Compound  System  Functional  Remark  ETS(covered) − ETS(clean), both relative to the gas phase [eV]
elementary step Al(C2H5)3* → Al(C2H5)2* + C2H5* on Al3Sc(111) (Al/Sc termination) precovered with 5.2 C2H5 per nm²  slab area 1.16 × 10⁻¹⁴ cm² per cell  rev-vdW-DF2  this method missed its lab check on clean surfaces' barriers; the layer rearranges into a higher form than its reference, and a lower one may exist; it binds differently on the clean surface  2.59